Computed values

phosphorus-substituted Al0.67Sc0.33N in the wurtzite structure at an anion-site concentration of 4.17%, stress-free, one quasi-random Al32Sc16P2N46 cell, single domain; r²SCAN (remark: not checked against measurements); stiffness coefficient C11 300 GPa; stiffness coefficient C12 144 GPa; stiffness coefficient C13 118 GPa; stiffness coefficient C33 234 GPa; stiffness coefficient C44 95 GPa
wurtzite ZnO with Li on 16.7% of the cation sites and In on 16.7% of the cation sites, stress-free, one quasi-random Zn32Li8In8O48 cell, single domain; r²SCAN (remark: not checked against measurements); stiffness coefficient C11 163 GPa; stiffness coefficient C12 98 GPa; stiffness coefficient C13 87 GPa; stiffness coefficient C33 123 GPa; stiffness coefficient C44 36 GPa
wz-AlN:In,Y with 16.7% In and 16.7% Y as percentages of all cation sites, stress-free, one quasi-random Al32In8Y8N48 cell, single domain; r²SCAN (remark: not checked against measurements); stiffness coefficient C11 285 GPa; stiffness coefficient C12 129 GPa; stiffness coefficient C13 111 GPa; stiffness coefficient C33 275 GPa; stiffness coefficient C44 82 GPa
wz-AlN:Mg,Hf with 8.33% Mg and 8.33% Hf as percentages of all cation sites, stress-free, one quasi-random Al40Mg4Hf4N48 cell, single domain; DFT-LDA (remark: not checked against measurements); stiffness coefficient C11 349 GPa; stiffness coefficient C12 146 GPa; stiffness coefficient C13 122 GPa; stiffness coefficient C33 290 GPa; stiffness coefficient C44 104 GPa
wz-ZnO:Li,Sc with 25% Li and 25% Sc as percentages of all cation sites, stress-free, one quasi-random Zn24Li12Sc12O48 cell, single domain; DFT-LDA (remark: not checked against measurements); stiffness coefficient C11 155 GPa; stiffness coefficient C12 105 GPa; stiffness coefficient C13 104 GPa; stiffness coefficient C33 106 GPa; stiffness coefficient C44 50 GPa
HfO2 (Pca2₁) doped with Zr at 25% of the cation sublattice, stress-free, one quasi-random Hf24Zr8O64 cell, single domain, axis 1 the long one and 3 along the polarization as counted from fluorite; GGA-PBEsol (remark: not checked against measurements); stiffness coefficient C11 389 GPa; stiffness coefficient C22 394 GPa; stiffness coefficient C33 383 GPa; stiffness coefficient C23 130 GPa; stiffness coefficient C13 118 GPa; stiffness coefficient C12 153 GPa
polar orthorhombic (Pca21) HfO2 with N on 1.56% of the anion sites and F on 1.56% of the anion sites, stress-free, Hf32O62NF cell, single domain, axis 1 the long one and 3 along the polarization as counted from fluorite; DFT-LDA (remark: not checked against measurements); stiffness coefficient C11 432 GPa; stiffness coefficient C22 418 GPa; stiffness coefficient C33 409 GPa; stiffness coefficient C23 142 GPa; stiffness coefficient C13 136 GPa; stiffness coefficient C12 172 GPa
wz-AlN with a cation-site Yb concentration of 33.3%, stress-free, one quasi-random Al32Yb16N48 cell, single domain; r²SCAN+rVV10 (remark: not checked against measurements); stiffness coefficient C11 276 GPa; stiffness coefficient C12 139 GPa; stiffness coefficient C13 127 GPa; stiffness coefficient C33 227 GPa; stiffness coefficient C44 86 GPa